Computed values

Q: What does r2SCAN+rVV10 give for MgAl2O4 (001) with an Ag (111) overlayer?
A: The interface spacing is 2.70 Å.

Task: estimate the r2SCAN+rVV10 result for Al-terminated V2AlC (0001) with an Au (001) overlayer.
Answer: interface spacing 2.02 Å

Q: What does r2SCAN+rVV10 give for La2SiO5 (100) with a Ru (0001) overlayer?
A: The interface spacing is 2.13 Å.

Q: What does r2SCAN+rVV10 give for Co(0001) on BaO-ended BaTiO3(001) (cubic perovskite structure) (remark: the interface didn't stay intact)?
A: The interface spacing is 2.44 Å.

Q: What does r2SCAN+rVV10 give for Ta-terminated Ta2B (001) with an Ir (001) overlayer?
A: The interface spacing is 2.17 Å.

Q: What does r2SCAN+rVV10 give for ZnTiO3 (10−14) with an Ir (111) overlayer?
A: The interface spacing is 1.58 Å.

Q: What does r2SCAN+rVV10 give for Rh(001) on Si-ended La2SiO5(010) (X1 oxyorthosilicate structure)?
A: The interface spacing is 1.83 Å.

Q: What does r2SCAN+rVV10 give for diamond-structured C (001) with an Os (0001) overlayer?
A: The interface spacing is 1.96 Å.

Task: estimate the r2SCAN+rVV10 result for Ta(110) on KBr(110) (rock salt structure).
Answer: interface spacing 2.64 Å

Task: estimate the r2SCAN+rVV10 result for NiGe (011) with a Ga (010) overlayer.
Answer: interface spacing 1.23 Å

Task: estimate the r2SCAN+rVV10 result for Ta2O5 (100) with a Cu (001) overlayer.
Answer: interface spacing 1.92 Å

Q: What does r2SCAN+rVV10 give for NaTaO3 (001) with a Cu (001) overlayer?
A: The interface spacing is 1.68 Å.

Task: estimate the r2SCAN+rVV10 result for GaN (10−10) with a TiN (001) overlayer.
Answer: interface spacing 2.25 Å

Task: estimate the r2SCAN+rVV10 result for Ti(0001) on In2O3(01−12) (corundum structure) (remark: the interface didn't stay intact).
Answer: interface spacing 0.81 Å

Q: What does r2SCAN+rVV10 give for LaOBr (001) with a CuPd (110) overlayer?
A: The interface spacing is 2.51 Å.

Q: What does r2SCAN+rVV10 give for Pt(111) on Ca-ended CaZrO3(010) (orthorhombic perovskite structure)?
A: The interface spacing is 2.33 Å.

Q: What does r2SCAN+rVV10 give for Ru(0001) on HfO2(001) (baddeleyite structure)?
A: The interface spacing is 1.76 Å.

Task: estimate the r2SCAN+rVV10 result for α-cristobalite-structured SiO2 (101) with an Ag (111) overlayer.
Answer: interface spacing 2.63 Å

Task: estimate the r2SCAN+rVV10 result for RuO2 (110) with a Ta (110) overlayer.
Answer: interface spacing 0.82 Å

Q: What does r2SCAN+rVV10 give for Ni(111) on Hf-ended SrHfO3(010) (orthorhombic perovskite structure)?
A: The interface spacing is 2.04 Å.

Task: estimate the r2SCAN+rVV10 result for Ir(111) on SrF2(111) (fluorite structure).
Answer: interface spacing 2.37 Å

Q: What does r2SCAN+rVV10 give for Ca-terminated CaSnO3 (010) with a NiAl (110) overlayer?
A: The interface spacing is 2.51 Å.

Q: What does r2SCAN+rVV10 give for Ni(111) on TiSi2(001) (C54 structure)?
A: The interface spacing is 1.92 Å.

Task: estimate the r2SCAN+rVV10 result for LaInO3 (010) with an Ag (111) overlayer.
Answer: interface spacing 1.94 Å